Simulation summary

HSE06 hybrid DFT run on an O vacancy with added 2 F near the interface of Si4O5N2 on Si(001), 1.5 Å into the amorphous Si4O5N2 from interface 1 (remark: one site in one model; not checked against measurements) finished: binding energy (positive if bound) relative to 2 separate atoms of interstitial F 4.7 Å into the amorphous Si4O5N2 (Fermi level at the VBM of Si) = 4.04 eV, binding energy (positive if bound) relative to 2 separate atoms of interstitial F 4.7 Å into the amorphous Si4O5N2 (Fermi level at mid-gap of Si) = 2.91 eV, binding energy (positive if bound) relative to 2 separate atoms of interstitial F 4.7 Å into the amorphous Si4O5N2 (Fermi level at the CBM of Si) = 1.79 eV
HSE06 ΔSCF on r²SCAN geometries run on amorphous In-Ga-Zn oxide (In:Ga:Zn = 4:1:1), O atom (neighbours Ga at 1.93 Å (which has 4 O), In at 2.11 Å (5 O), In at 2.13 Å (5 O), In at 2.24 Å (6 O)), defect-free, quenched sample 5 (remark: not checked against measurements; a learned potential made the glass) finished: core-electron binding energy shift ΔCEBE of O 1s from the O mean in the defect-free film = 0.97 eV
HSE06 ΔSCF on r²SCAN+rVV10 geometries run on (0001)-oriented AlN with three-quarters of a monolayer of fluorine atoms, referenced to the topmost aluminum layer, surface Al atom (bonded to F and 3 N; 1.7 Å below the adsorbate-free surface's top heavy atom) beside reacted SiH2Cl2 (split into ClH2Si (on Al and F) and Cl (on Al)), coverage 1.00 per nm² (remark: its lab check passed, but had no case like this; the slab has an unscreened polarization field; the slab's own field lowers the top's lines by roughly 0.55 eV against the substrate's; its calibration, in a metal, may not carry over; other products may be lower) finished: Al 2p3/2 BE (vs. E_vac of the adsorbate-free surface, one-point calibration to experiment) = 79.75 eV
ωB97M-V/SMD//B3LYP-D4 run on the aqueous cleavage of the Si-O bond of Si(OH)3-OSi(NH2)3 (a cluster model of silicon oxynitride) by water, 3 further explicit waters, in pure water, associative path (remark: this method missed its lab check) finished: gas-phase electronic contribution to ΔG‡ at 25 °C = 23.8 kJ mol⁻¹, continuum solvation component of the Gibbs free energy barrier at 25 °C = -7.1 kJ mol⁻¹, ΔZPE term of the free-energy barrier ΔG‡ at 25 °C = 8.2 kJ mol⁻¹, ΔH‡_thermal (25 °C, excl. ZPE) = -6.9 kJ mol⁻¹, -TΔS term in the Gibbs free energy barrier at 25 °C = 59.1 kJ mol⁻¹
LAK ΔSCF on r²SCAN geometries run on amorphous phase of In-Ga-Zn-O with 1:2:1 cation stoichiometry, metal atom (of those within 4 Å) whose 1s level changes most at an O vacancy (charge +2) (remark: not checked against measurements; a learned potential made the glass; without the cell's charged background, about 0.2 eV higher per unit of positive charge; some sites aren't minima in HSE06; some sites include a lasting rearrangement of the glass) finished: min. ΔBE(In 3d) (6 In sites, vs. mean In BE of the defect-free film) = -0.13 eV, In 3d core-level binding energy shift relative to the In average in the defect-free film (maximum over 6 sites where the atom is In) = 1.10 eV
RPBE ΔSCF on r²SCAN+rVV10 geometries run on bare W(110), N atom (bonded to 2 C and Ta, and to W of the surface; one of 3 alike) of intact adsorbed Ta(NMe2)5, coverage 0.88 per nm² (remark: its lab check passed, but had no case like this; partly dissociated, with a bond stretched by over 18%; at best metastable, as a reacted form is lower) finished: N 1s core-level binding energy (CLBE, Fermi-level reference, aligned to one measured peak) = 398.55 eV
ωB97M-V//r²SCAN+rVV10 with a CCSD(T) cluster correction run on amorphous SiO2 with a surface OH concentration of 4.1 per nm², reaction O-H* + O-B(OH)2* → (O)2B(OH)* + H2O (condensation; following O-H* + BCl3 → O-BCl2* + HCl and then O-BCl2* + H2O → O-BCl(OH)* + HCl and then O-BCl(OH)* + H2O → O-B(OH)2* + HCl; the grafted B is bonded to one O of the surface), 1.45 nm² cell (remark: not checked against measurements; one patch of a glass that a learned potential made) finished: reaction barrier = 0.88 eV, reverse reaction barrier relative to the adsorbed product state = 1.00 eV
G0W0@ωB97X-D3(BJ)//ωB97X-D3(BJ) run on gaseous GaO, name: gallium monoxide (remark: not checked against measurements) finished: binding energy of occupied level 7, counted from the highest, with levels of like energy grouped = 26.2 eV, binding energy of occupied level 8, counted from the highest, with levels of like energy grouped = 27.3 eV, binding energy of occupied level 9, counted from the highest, with levels of like energy grouped = 28.0 eV, binding energy of occupied level 10, counted from the highest, with levels of like energy grouped = 29.1 eV